Calculated properties

r2SCAN+rVV10 run on C6H12N2O3 [No. 2] finished: average QTAIM charge of C = 0.63 e, average QTAIM charge of H = 0.23 e, average QTAIM charge of O = -1.27 e, average QTAIM charge of N = -1.33 e
r2SCAN meta-GGA run on La2MgCoSn [P4/mmm] finished: volume-normalised absorption cross-section of a small spherical particle in water over 400–700 nm = 17 μm²/μm³, volume-normalised absorption cross-section of a small spherical particle in water over 700–1350 nm = 6.1 μm²/μm³